First-principles data

crystal; case; functional; remark; formation energy of the added O (relative to O2 at 0 K, uncorrected) [eV]
short-circuited Ru(0001)/Hf0.5Zr0.5O2(111)/Ru(0001) capacitor with a polar Pca2_1 film; 6 cation planes thick, ordered alloy, hcp Ru strained to fit the film, abrupt single-domain model, polarization counted from cubic fluorite, polarized from bottom to top, with one added O atom in the bottom electrode, one per 45 Å², neutral cell; PBEsol on r2SCAN+rVV10 geometries; not checked against measurements; 0.43